First-principles data

With r²SCAN+rVV10, we obtain for an unsupported 8-cation-layer (110) slab cleaved from ferroelectric o-Hf0.5Zr0.5O2 (Pca21) (polar axis c, Hf and Zr in alternate planes, with 5 H2O taken up on each face per 37 Å² cell) (remark: not checked against measurements) an avg. bond length (cation layer no. 1 from the surface, top/bottom avg.) of 2.135 Å, an avg. bond length (cation layer no. 2 from the surface, top/bottom avg.) of 2.129 Å, an avg. bond length (cation layer no. 3 from the surface, top/bottom avg.) of 2.138 Å and an avg. bond length (cation layer no. 4 from the surface, top/bottom avg.) of 2.136 Å.